First-principles data

We ran r2SCAN+rVV10 on Y₂H₂Br₃Cl (space group P3m1) and found that its formation energy is -1.84 eV/atom. We ran r2SCAN on FeCuZn4 (space group Cmmm) and found that its formation energy is 0.00 eV/atom. When Er₂Fe₃Si₅ (space group P4/mnc) is calculated with r2SCAN, the formation energy is -0.57 eV/atom. When CrCo₂ (space group Cmcm) is calculated with r2SCAN, the formation energy is 0.24 eV/atom. When Rb₂LiInH₆ (space group Fm3̄m) is calculated with r2SCAN, the formation energy is -0.21 eV/atom. When La₂NiRu₃ (space group R3̄m) is calculated with r2SCAN, the formation energy is -0.20 eV/atom. We ran r2SCAN on Hf₂RhPt₉ (space group P4/mmm) and found that its formation energy is -0.75 eV/atom. We ran r2SCAN+rVV10 on K₂TiGeS₅ (space group Cmc2₁) and found that its formation energy is -1.21 eV/atom. When BiInBr₆ (space group C2) is calculated with r2SCAN+rVV10, the formation energy is -0.91 eV/atom. We ran r2SCAN on Hf₁₀FeSb₅ (space group I422) and found that its formation energy is -0.51 eV/atom. We ran r2SCAN+rVV10 on Rb₇O₂Cl₃ (space group I4/mmm) and found that its formation energy is -1.66 eV/atom. When Ti5Zn3 (space group P4/mmm) is calculated with r2SCAN, the formation energy is -0.20 eV/atom. We ran r2SCAN+rVV10 on C8H20Cl5Hg2N (space group P-1) and found that its formation energy is -0.34 eV/atom. When Er(HSO₄)₃ (space group P2₁/c) is calculated with r2SCAN, the formation energy is -1.72 eV/atom. When RhPt₂Ge₄ (space group C2/m) is calculated with r2SCAN, the formation energy is -0.42 eV/atom. We ran r2SCAN on Eu₂In (space group Pnma) and found that its formation energy is -0.46 eV/atom.